Simulation summary

formula, symmetry, case, functional, remark, result
Rb2Pr2PaSe6, C2/m, -, r2SCAN+rVV10, 4f levels left out, energy above the hull (EAH) 20 meV atom⁻¹; mass density 5.00 g/cm3; total magnetic moment μ_tot excluding 4f electrons 1 μB per formula unit; formation energy with SOC -1.888 eV atom⁻¹
Y2HfRh5Ga2, P4/mbm, -, r2SCAN, -, 4d orbital population per Y atom (occupied states) 2.0; Y 4d-band center vs. EF (occupied states) -2.64 eV; 5d orbital population per Hf atom (occupied states) 2.7; Hf 5d-band center vs. EF (occupied states) -2.57 eV; 4d orbital population per Rh atom (occupied states) 8.4; Rh 4d-band center vs. EF (occupied states) -2.59 eV
MgHf3N, Cmcm, -, r2SCAN, -, unscreened free-electron (Drude) plasma energy 3.18 eV; lowest bare plasma energy over all polarisations 1.83 eV; lowest-energy plasmon 15.39 eV; solar energy absorption of an opaque layer 48 %; daylight transmittance of a 10 nm film 25 %; hyperbolic bandwidth 0.00 eV
Rb2CoS2, Ibam, -, r2SCAN+rVV10, -, shear modulus μ 9.8 GPa; Young's modulus of elasticity 26.5 GPa; transverse contraction ratio 0.35; mass density 3.54 g/cm3; bulk modulus 28.8 GPa; AU 3.3
FrAuI3, I4/mmm, -, r2SCAN+rVV10, -, average QTAIM charge of Fr 0.85 e; average QTAIM charge of Au 0.06 e; average QTAIM charge of I -0.30 e
MnPtSbO6, Pc, 121Sb Mössbauer effect, r2SCAN, -, isomer shift (IS) at the Sb site relative to InSb 7.04 mm/s; Sb Mössbauer quadrupole coupling constant e²qQ -2.60 mm/s; zz component of the Sb electric-field-gradient tensor in its principal axis system 5.93 ×10²¹ V/m²; asymmetry parameter of the electric field gradient at Sb 0.87
CaAl3Ge, I4mm, -, r2SCAN, -, ε2 at 0.5 eV excluding the intraband (Drude) term 29; ε2 at 0.75 eV excluding the intraband (Drude) term 23; ε2 at 1 eV excluding the intraband (Drude) term 25; ε2 at 1.25 eV excluding the intraband (Drude) term 26; ε2 at 1.5 eV excluding the intraband (Drude) term 25; ε2 at 2 eV excluding the intraband (Drude) term 24
Cs3Ca2I2Cl5, I4/mmm, -, r2SCAN+rVV10, -, density-of-states mass of conduction electrons 1.3 m0; conduction-band effective DOS at 300 K 3.7e+19 cm⁻³; energy separation between the two lowest conduction bands 0.05 eV; hole effective mass mp* 2.6 m0; valence-band density-of-states effective mass 7.3 m0; Nv at 300 K 4.9e+20 cm⁻³
ZnBe2Te3, Cc, -, r2SCAN, -, me* along b 0.27 m0; electron effective mass at 33° from the normal to the bc plane 0.34 m0; electron effective mass in a direction tilted 33 degrees from the c axis 1.4 m0
SrIrPtGa2, P4/nmm, -, r2SCAN, -, N(EF) with SOC 0.51 per eV per atom
CoPt2, Immm, -, r2SCAN, -, Co 3d contribution to N(EF) in states per eV per Co atom 0.80; Pt 5d contribution to N(EF) in states per eV per Pt atom 0.49
GdV2O4, C2, -, r2SCAN+U shifted to the HSE06 gap, -, RI (long-wavelength limit) 2.61; high-frequency dielectric constant 6.83; static electronic birefringence 0.729; birefringence at a wavelength of 589 nm 1.793; optical absorption edge at 1 μm⁻¹ (direct transitions only) 1.49 eV; calculated onset–gap separation (E_onset − E_gap) 0.00 eV
Sc6UO12, R-3, -, r2SCAN shifted to the HSE06 gap, -, optical absorption edge at 1 μm⁻¹ (direct transitions only) 4.23 eV; calculated onset–gap separation (E_onset − E_gap) 0.31 eV; optical absorption edge at 10 μm⁻¹ (direct transitions only) 4.93 eV; direct absorption coefficient at 589 nm 0.00 per μm; ideal solar cell efficiency for a 0.5 μm thick absorber with direct absorption only 0.0 %
Gd(OH)S, P21/m, -, r2SCAN, -, cell volume per atom 16.1 A^3/atom
Sr3ZnIrO6, C2/c, -, r2SCAN, -, pressure coefficient of the band gap dE_g/dP -8.9 meV/GPa; calculated hydrostatic deformation potential of the gap (dE_g/dlnV) 1.05 eV; calculated dE_g^dir/d ln V 0.82 eV; log-log slope of magnetic moment versus volume 0.08; bulk modulus 118 GPa
Sc4AgGaAl2, R-3m, -, r2SCAN, -, plasma frequency 3.10 eV; root mean square (RMS) electron velocity on the Fermi surface 3.18 ×10⁵ m/s; ρ0 × λ 18.7 ×10⁻¹⁶ Ω m²; min. plasma freq. 3.09 eV; max. plasma freq. 3.12 eV; best-axis ρλ 18.6 ×10⁻¹⁶ Ω m²